r2SCAN+rVV10 run on MgS (100)/Ta3I7 (001) interface finished: work of separation = 0.196 J m⁻², shortest interfacial contact distance = 3.10 angstrom, dipole-induced potential shift at the interface = 0.359 eV
r2SCAN+rVV10 run on Fm-3m NaI(100) on P-4m2 InGaSb2(001) [zincblende (100)] finished: work of separation = 0.415 J m⁻², shortest interfacial contact distance = 3.27 angstrom, dipole-induced potential shift at the interface = -0.784 eV
r2SCAN+rVV10 run on AlAs (110)/ScAlN2 (010) [wurtzite (10-10)] interface, fit 2 finished: work of separation = 1.48 J m⁻², shortest interfacial contact distance = 1.87 angstrom, dipole-induced potential shift at the interface = 2.76 eV
r2SCAN+rVV10 run on ZnO (10−10) (wurtzite type)/W (110) interface (remark: this method failed a lab check: a work of adhesion's change between two substrates) finished: work of separation = 2.36 J m⁻², work of adhesion (capped at twice the metal surface energy) = 2.36 J m⁻², contact angle (CA) = 113 degrees
r2SCAN+rVV10 run on Ir2P (111)/CaF2 (111) interface (remark: this method failed a lab check: work of separation) finished: work of separation = 0.491 J m⁻²
r2SCAN+rVV10 run on Li2Te (110)/hexagonal CdSe (10-10) interface finished: work of separation = 0.361 J m⁻², shortest interfacial contact distance = 2.60 angstrom, dipole-induced potential shift at the interface = -0.575 eV
r2SCAN+rVV10 run on InVO4 (010)/hexagonal MoS2 (0001) interface finished: work of separation = 0.264 J m⁻², shortest interfacial contact distance = 3.01 angstrom, dipole-induced potential shift at the interface = 0.305 eV
r2SCAN+rVV10 run on CaS (100)/CsICl2 (11-20) interface finished: work of separation = 0.291 J m⁻², shortest interfacial contact distance = 3.18 angstrom, dipole-induced potential shift at the interface = 0.237 eV
r2SCAN+rVV10 run on RbCl (100)/FeSe2 (010) interface finished: work of separation = 0.264 J m⁻², shortest interfacial contact distance = 3.36 angstrom, dipole-induced potential shift at the interface = -0.725 eV
r2SCAN+rVV10 run on HoTl (100)/BeS (110) interface (remark: this method failed a lab check: work of separation) finished: work of separation = 1.39 J m⁻²
r2SCAN+rVV10 run on I4/mmm Ba4As2O(110) on P-62m CaAgAs(10-10) finished: work of separation = 1.02 J m⁻², shortest interfacial contact distance = 2.24 angstrom, dipole-induced potential shift at the interface = -1.14 eV
r2SCAN+rVV10 run on Zr-terminated SrZrO3 (010) (orthorhombic perovskite type)/Ta (110) interface (remark: this method failed a lab check: a work of adhesion's change between two substrates) finished: work of separation = 1.97 J m⁻², work of adhesion (capped at twice the metal surface energy) = 1.97 J m⁻², contact angle (CA) = 108 degrees